| Crystal | Space group | System | Functional | Result |
|---|---|---|---|---|
| L12 Ni3Sn | Pm-3m | Zn substituting for Sn, 1 in 8 | DFT (r2SCAN) | near-Fermi-level density of states (DOS, window half-width ≈ 0.4 eV) 0.892 states/eV per atom |
| La3Y12Sc | P4/mmm | neutral Sc-on-La antisite (site 2 of 2), 32-atom cell | hybrid DFT (HSE06) | near-Fermi-level density of states (DOS, window half-width ≈ 0.4 eV) 1.393 states/eV per atom |
| Ni3SiGe3 | Cm | - | DFT (r2SCAN) | near-Fermi-level density of states (DOS, window half-width ≈ 0.4 eV) 0.336 states/eV per atom; ΔE_mix vs. R-3m Ni3Si4 and R-3m Ni3Ge4 -2.706 meV atom⁻¹ |
| ZrIr2Cu | P4/mmm | - | DFT-PBEsol | near-Fermi-level density of states (DOS, window half-width ≈ 0.4 eV) 0.699 states/eV per atom; G_VRH 110.0 GPa; VRH Young's modulus 286.6 GPa; elastic modulus C11 358.2 GPa; elastic modulus C12 173.0 GPa; elastic modulus C13 193.4 GPa |